Simulation summary

At the r²SCAN level, LaCu2Zn (R3m) shows a field gradient Vzz (La) of -5.48 ×10²¹ V/m², a field gradient's asymmetry (La) of 0.00, a quadrupole coupling size (La) of 27.3 MHz, a highest NQR line (La) of 5.85 MHz, a field gradient Vzz (Zn) of 4.83 ×10²¹ V/m² and a field gradient's asymmetry (Zn) of 0.00.
At the r2SCAN+rVV10 level, TlPb2BrCl4 (C2/m) shows a field gradient Vzz (Tl) of -9.60 ×10²¹ V/m², a field gradient's asymmetry (Tl) of 0.72, a field gradient Vzz (Pb) of -3.87 ×10²¹ V/m², a field gradient's asymmetry (Pb) of 0.85, a field gradient Vzz (Br) of -16.3 ×10²¹ V/m² and a field gradient's asymmetry (Br) of 0.32.
At the r2SCAN+rVV10 level, Hg2P2Se6 (C2/c) shows a field gradient Vzz (P) of -0.85 ×10²¹ V/m² and a field gradient's asymmetry (P) of 0.62.
According to r2SCAN+rVV10, CaLa2ZrAs4 (P2/m) has a field gradient Vzz (Ca) of 0.29 ×10²¹ V/m², a field gradient's asymmetry (Ca) of 0.65, a quadrupole coupling size (Ca) of 0.290 MHz, a highest NQR line (Ca) of 0.059 MHz, a field gradient Vzz (Zr) of -3.63 ×10²¹ V/m² and a field gradient's asymmetry (Zr) of 0.24.
At the r²SCAN level, Sc6SbP2S3 (C2/m) shows a field gradient Vzz (Sb) of 2.76 ×10²¹ V/m², a field gradient's asymmetry (Sb) of 0.32, a quadrupole coupling size (Sb) of 36.3 MHz, a highest NQR line (Sb) of 10.7 MHz, a field gradient Vzz (P) of 0.30 ×10²¹ V/m² and a field gradient's asymmetry (P) of 0.24.
At the r²SCAN level, LaNi4Ga8 (I4/mmm) shows a field gradient Vzz (La) of 7.28 ×10²¹ V/m², a field gradient's asymmetry (La) of 0.00, a quadrupole coupling size (La) of 36.3 MHz, a highest NQR line (La) of 7.77 MHz, a field gradient Vzz (Ni) of -2.57 ×10²¹ V/m² and a field gradient's asymmetry (Ni) of 0.02.
At the r2SCAN+U+rVV10 level, CrNpCl6 (C2/m) shows a field gradient Vzz (Cr) of 0.155 ×10²¹ V/m², a field gradient's asymmetry (Cr) of 0.07, a quadrupole coupling size (Cr) of 0.561 MHz and a highest NQR line (Cr) of 0.281 MHz.
According to r2SCAN+rVV10, NiFeSe4 (C2/m) has a field gradient Vzz (Ni) of 1.77 ×10²¹ V/m², a field gradient's asymmetry (Ni) of 0.71, a quadrupole coupling size (Ni) of 6.94 MHz, a highest NQR line (Ni) of 3.75 MHz, a field gradient Vzz (Fe) of -8.23 ×10²¹ V/m² and a field gradient's asymmetry (Fe) of 0.23.